V_O with added H near the a-HfO2/a-Al2O3 interface, distance from interface 1 into the amorphous Al2O3: 0.1 Å
functional: r2SCAN meta-GGA
remark: one site in one model; a lower structure may be missing; the passivant doesn't stay bonded at the defect; its depth differs with its charge; not checked against measurements
Eb (positive if bound) vs. interstitial H 4.6 Å into amorphous Al2O3, EF at the valence band maximum of amorphous HfO2: 0.49 eV